[r2SCAN+rVV10] α-cristobalite SiO2(101) with 4.9 single silanols per nm², etch step (*O)3SiF + CF2(g) → (*O)2SiF-CF2-*O (CF2 inserting into the Si-O back bond), 1.63 nm² cell (remark: so low a frequency is only rough): lower limit of the transition-state imaginary vibrational frequency = 162 1/cm
[r2SCAN meta-GGA] InGaZnO4 with an amorphous structure, Zn atom (bonded to 4 O; 4.00 Å from the defect) at an O vacancy (charge +2; the missing O was bonded to 1 In, 1 Ga and 2 Zn; nearest metals Zn at 1.9 Å, Ga at 2.1 Å, Zn at 2.5 Å, In at 3.0 Å and Ga at 3.1 Å) (remark: not checked against measurements; a learned potential made the glass; without the cell's charged background, about 0.2 eV higher per unit of positive charge; with the core hole its sign may differ): initial-state Zn 1s core-level shift (CLS) from the mean Zn binding energy in the defect-free film = 0.22 eV, initial-state Zn 1s core-level binding energy shift relative to the same atom in the defect-free structure = -0.09 eV
[r2SCAN molecular dynamics] Si(100)-(2×1), with one Cl on each dimer atom, one impact of a neutral 50 eV Ar atom, incident along the normal, on a line that passes 0.51 Å from Cl 1.9 Å above the top and 0.27 Å from Si at the top, slab at 0 K, depths below the host's highest atom, negative above it (remark: one trajectory, not a mean): projectile depth position (t = 37.6 fs) = -2.22 Å, projectile depth position (t = 62.5 fs) = -1.67 Å, projectile depth position (t = 142.2 fs) = -1.64 Å, projectile depth position (t = 208.2 fs) = -3.15 Å, projectile depth position (t = 250.2 fs) = -4.25 Å
[RPBE//rev-vdW-DF2] reaction H2* → 2 H* on Ru(0001) precovered with 1.3 chd per nm², 1.59 nm² cell, chd: 1,3-cyclohexadiene (remark: not checked against measurements; the search may have missed a lower arrangement of the layer): surface reaction energy ΔE, each adsorbate in its own cell = -0.65 eV
[r2SCAN+rVV10] CHF3(ads) on surface-fluorinated monoclinic-phase HfO2(-111) with 18.3 F per 100 Å², molecular adsorption, coverage 0.76 nm⁻² (remark: the surface is metastable, as it has a lower form): surface deformation energy = 0.12 eV, E_def(adsorbate) = 0.05 eV, interaction energy between the distorted adsorbate and distorted surface = -0.60 eV, nonlocal dispersion contribution to the adsorption energy = -0.24 eV, change in zero-point energy upon adsorption = 0.03 eV, highest harmonic wavenumber of the adsorbate = 3151 1/cm